| Crystal | Space group | Case | Method | Remark | Result | experiment |
|---|---|---|---|---|---|---|
| Pb4F7I | Cmcm | - | mBEEF | - | computed widest gap near the Fermi level 3.479 eV; computed gap between filled and empty levels 3.479 eV | - |
| rhombohedral VB3 | R-3m, no. 166 | - | GGA-PBEsol | - | density of states within about 0.4 eV of the Fermi level 0.211 states/eV per atom | - |
| majindeite (Mg2Mo3O8) | - | Si_O defect (next to 2 Mg and 2 Mo), 1/16 substitution | LDA | doubtful: the cells may differ in a second way, such as a distortion that only some of them made, so their differences needn't come from the stated change | density of states within about 0.4 eV of the Fermi level 0.214 states/eV per atom | - |
| tetragonal LaZrPd6 | P4/mmm, no. 123 | - | OFR2 | - | density of states within about 0.4 eV of the Fermi level 0.214 states/eV per atom | - |
| orthorhombic Ru2Cu3Pt5Al4 | Amm2, no. 38 | - | HSE | doubtful: it includes the strain energy of another functional's geometry | energy of mixing from RuCu4Al2 and RuPt4Al2 in the I4mm structure -159.1 meV/atom | - |
| monoclinic Sn3AsTe2 | C2/m, no. 12 | (0 0 1) face, 19.7 Å thick film | GGA-PBEsol | - | work function 4.6 eV | - |
| Sb6SeS5 | P1 | - | rev-vdW-DF2 | - | density 5.021 g/cm³; mean distance to the nearest neighbour 2.585 Å; lattice constant a 5.577 Å; lattice constant b 7.443 Å; lattice constant c 8.662 Å; mean distance from Se to its 2 nearest neighbours 2.712 Å | - |
| cuprite (dicopper oxide) | - | - | r2SCAN+D4 | - | computed smallest direct gap 0.794 eV | band gap 2.1 eV (cuprite) |
| tetragonal BaRhPtIn2 | P4/nmm, no. 129 | (1 0 0) face, 9.3 Å thick film | r2SCAN+SOC | - | work function 3.5 eV | - |
| tetragonal CaMg5La2 | I4/mmm, no. 139 | (1 0 0) face, 12.4 Å thick film | HSE12 | - | work function 3.0 eV | - |
| monoclinic YScFe2CGe2 | Cm, no. 8 | (0 1 0) face, 5.8 Å thick film | HSE | - | density of states within about 0.2 eV of the Fermi level 0.390 states/eV per atom; spin polarisation near the Fermi level 16.61 %; largest spin moment on one atom 2.370 μB | - |
| Fe5CoNi4 | - | (110) thin film, film thickness ca. 8 Å, Miller indices {310} in the underlying tetragonal lattice, Pd substitution at the outermost Fe positions | v2-sregTM | - | computed band gap 0.0 eV | - |
| tetragonal CaYC4 | P4/nmm, no. 129 | - | PET-OMAD-S (machine-learned potential) | - | volume 14 Å³/atom | - |
| tetragonal SrNi4Ga2 | I4/mcm, no. 140 | (1 0 1) face, 5.2 Å thick film | HSE | - | density of states within about 0.2 eV of the Fermi level 0.450 states/eV per atom | - |
| tetragonal ordered LaIn0.5Ga0.5 | P4/mmm, no. 123 | Cu_Ga defect, 1/8 substitution | GGA-PBEsol | - | substitution energy 1.1 eV | - |
| cadmium silicon diphosphide chalcopyrite | - | Cu_Cd defect, 1/8 substitution | GGA-PBEsol | - | substitution energy 0.8 eV | - |
| Zr2BiO2 | I4/mmm | (101) surface, 7.1 Å film | r²SCAN | - | electron affinity 2.5 eV | - |
| tetragonal Li2Cd2Ti | P4/m, no. 83 | - | LDA | - | density of states within about 0.4 eV of the Fermi level 0.796 states/eV per atom; spin polarisation near the Fermi level 23.17 %; largest spin moment on one atom 1.141 μB | - |
| BaRh2Sb | R-3m | (10-10) surface, 5.2 Å film | GGA-PBEsol | - | work function 2.7 eV | - |
| tetragonal ordered Hf0.5Ti0.5NiGe2 | P4mm, no. 99 | Ti_i^0 defect, 32-atom supercell, elemental reference states | LDA | doubtful: it includes the strain energy of another functional's geometry | formation energy 0.9 eV | - |
| orthorhombic BeZnS2 | Pna21, no. 33 | (1 0 0) face, 9.3 Å thick film | SCAN+rVV10 | doubtful: it includes the strain energy of another functional's geometry | surface energy 0.7 J/m2 | - |
| monoclinic ordered AlAs0.5Sb0.5 | Pm, no. 6 | In_Al defect (site 1 of 6), 1/12 substitution | r2SCAN0 | - | computed widest gap near the Fermi level 2.099 eV; computed gap between filled and empty levels 2.099 eV | - |
| tetragonal SnTe3 | P4/mmm, no. 123 | (1 1 0) face, 9.4 Å thick film | HSE | - | computed band gap 0.0 eV | - |
| tetragonal Mg2Au9Ag | P4/mmm, no. 123 | Pb_Mg defect, 1/4 substitution | HSE | - | density of states within about 0.4 eV of the Fermi level 0.258 states/eV per atom | - |